Simulation summary

formula  functional  remark  hole barrier [eV]
Si0.6Y0.4O1.1N0.47 deposited on 4H-SiC  r2SCAN with hybrid band edges  a learned potential made the glass  0.720
amorphous Al0.7P0.3O1.8 on GaN  r2SCAN with hybrid band edges  a learned potential made the glass  2.12
Al2O3 with an AlMo overlayer  r2SCAN with HSE06 band edges  a learned potential made the glass; doubtful  4.66
BaZrO3 deposited on 4H-SiC  r2SCAN with hybrid band edges  a learned potential made the glass  1.98
HfO2 with a Sr overlayer  r2SCAN with HSE06 band edges  a learned potential made the glass; doubtful  4.67
Al2Hf2O7 deposited on GaN  r2SCAN with hybrid band edges  a learned potential made the glass  1.13
Al2O3 with a TaSi overlayer  r2SCAN with HSE06 band edges  a learned potential made the glass; doubtful  4.28
amorphous B2Ti2O7 on GaN  r2SCAN with hybrid band edges  a learned potential made the glass  1.61